Calculations on BaCaSn (Pnma) (at 600 kelvin) with r2SCAN yield a cutoff frequency for 50% of the phonon heat transport in 100 nm grains of 39 1/cm and a cutoff frequency for 90% of the phonon heat transport in 100 nm grains of 75 1/cm.

Calculations on Ca2RhTiO6 (P21/c) (at 600 K) with r2SCAN yield a cutoff frequency for 50% of the phonon heat transport in 100 nm grains of 94 1/cm and a cutoff frequency for 90% of the phonon heat transport in 100 nm grains of 214 1/cm.

Calculations on LiCaN (Pnma) (at 300 kelvin) with r2SCAN yield a cutoff frequency for 50% of the phonon heat transport in 100 nm grains of 125 1/cm and a cutoff frequency for 90% of the phonon heat transport in 100 nm grains of 298 1/cm.

With r²SCAN+U, we obtain for MnAlO$_{3}$ (P$\bar{1}$) (at 600 kelvin) a cutoff frequency for 50% of the phonon heat transport in 100 nm grains of 139 1/cm and a cutoff frequency for 90% of the phonon heat transport in 100 nm grains of 419 1/cm.

With r2SCAN, we obtain for SrP$_{2}$ (P2$_{1}$/c) (at 300 kelvin) a cutoff frequency for 50% of the phonon heat transport in 100 nm grains of 47 1/cm and a cutoff frequency for 90% of the phonon heat transport in 100 nm grains of 114 1/cm.

With r²SCAN+rVV10, we obtain for KYS2 (R-3m) (at 600 K) a cutoff frequency for 50% of the phonon heat transport in 100 nm grains of 84 1/cm and a cutoff frequency for 90% of the phonon heat transport in 100 nm grains of 164 1/cm.

With r2SCAN, we obtain for Mg2NiH4 (C2/c) (at 300 K) a cutoff frequency for 50% of the phonon heat transport in 100 nm grains of 81 1/cm and a cutoff frequency for 90% of the phonon heat transport in 100 nm grains of 196 1/cm.

Calculations on morinite (NaCa$_{2}$Al$_{2}$(PO$_{4}$)$_{2}$(OH)F$_{4}$·2H$_{2}$O) (at 300 kelvin) with r2SCAN yield a cutoff frequency for 50% of the phonon heat transport in 100 nm grains of 73 1/cm and a cutoff frequency for 90% of the phonon heat transport in 100 nm grains of 219 1/cm.

With r²SCAN+rVV10, we obtain for Sr$_{6}$N$_{2}$Te$_{3}$ (R$\bar{3}$c) (at 300 kelvin) a cutoff frequency for 50% of the phonon heat transport in 100 nm grains of 48 1/cm and a cutoff frequency for 90% of the phonon heat transport in 100 nm grains of 149 1/cm.

Calculations on CrSnSbO$_{6}$ (P4$_{2}$nm) (at 300 kelvin) with r²SCAN+U yield a cutoff frequency for 50% of the phonon heat transport in 100 nm grains of 120 1/cm and a cutoff frequency for 90% of the phonon heat transport in 100 nm grains of 270 1/cm.

With r2SCAN, we obtain for BaCu$_{2}$Si$_{2}$O$_{7}$ (Pnma) (at 300 kelvin) a cutoff frequency for 50% of the phonon heat transport in 100 nm grains of 70 1/cm and a cutoff frequency for 90% of the phonon heat transport in 100 nm grains of 283 1/cm.

Calculations on CaO$_{2}$ (C2/c) (at 300 kelvin) with r2SCAN yield a cutoff frequency for 50% of the phonon heat transport in 100 nm grains of 170 1/cm and a cutoff frequency for 90% of the phonon heat transport in 100 nm grains of 273 1/cm.